Simulation summary

formula	symmetry	case	functional	remark	specific surface energy [J m⁻²]
BSi3Zr5	P6_3/mcm	(10-11) face	DFT (r2SCAN)	-	2.10
Al2C3Nb5	R-3m	(10-11) face	r²SCAN+rVV10	-	2.70
Co2NZr6	C2/m	(001) face	DFT (r2SCAN)	-	1.70
thiospinel CuTi2S4	Fd-3m	(100) surface	DFT (r2SCAN)	-	0.55
Er3Ni6Sn5	Immm	(031) face, no spin	DFT (r2SCAN)	-	1.17
CdRhSr	P2_1/c	(100) face	DFT (r2SCAN)	-	0.75
Cr2FeSe4	C2/m	(201) face	DFT (r2SCAN)	-	0.56
Zn4Si2O7(OH)2·H2O	Imm2	(110) face	r²SCAN+rVV10	-	0.66
CdZn4Te5	I-4m2	(101) surface	r²SCAN+rVV10	-	0.48
CdF4Sr	I4_1/a	(211) face	DFT (r2SCAN)	perhaps lowered by a distortion	0.59
InGa2AlO6	C2/c	(100) surface	DFT (r2SCAN)	-	1.24
AlSe6Y3	Cmc2_1	(131) face	r²SCAN+rVV10	-	0.73